DFT results

Q: What does r²SCAN+rVV10 give for the ligand transfer O* + SiF4 → O-SiF3* + F*, which hands F to a top Hf atom (originally bonded to 5 O) on clean amorphous HfO₂ surface (1.19 nm² cell) (remark: not checked against measurements; a ligand has nearly transferred in the adsorbed state; one patch of a glass that a learned potential made)?
A: The ΔE_ads before reaction (negative if bound) is -2.43 eV.

Task: estimate the r²SCAN+rVV10 result for the reaction GeCl2(g) → GeCl2* (addition to dangling bonds; the Ge atom bridges the two sites) at the two atoms of one dimer (bare Si and bare Si) on Si(001)-(2×1):H surface, apart from the reacting sites (2.36 nm² cell) (remark: not checked against measurements; one of the step's bonds has already formed).
Answer: adsorption energy of the reactant before it reacts (negative values mean binding) -2.32 eV

Task: estimate the HSE06-D3(BJ)//r²SCAN+rVV10 result for the reaction Si3H8(g) + H* → SiH3* + Si2H6(g) (exchange with a surface group; the molecule's Si atom gives one of its own H atoms to the leaving group, and takes the surface's) at a surface Si atom on H-terminated Si₀.₅Ge₀.₅(001)-(2×1), pseudomorphically strained to Si (−2.0%) (2.36 nm² cell) (remark: not checked against measurements; one random arrangement of the alloy).
Answer: adsorption energy of the reactant before it reacts (negative values mean binding) -0.68 eV, E_rxn (separated products vs. separated reactants) -0.33 eV, energy of the adsorbed products relative to the separated reactants, before desorption -0.64 eV and desorption energy of the volatile product 0.30 eV

Q: What does r²SCAN+rVV10 give for the etch step CCl4(g) → CCl3 (on 2 Pd) + Cl (on 3 Pd), where the CCl3 is held only through its Cl, with no bond from its C to the surface (CCl4 breaking its C-Cl bond) on pristine Pd(111) surface (1.05 nm² cell) (remark: not checked against measurements; r2SCAN+rVV10's magnetism here may be an artefact)?
A: The ΔE_ads before reaction (negative if bound) is -1.03 eV.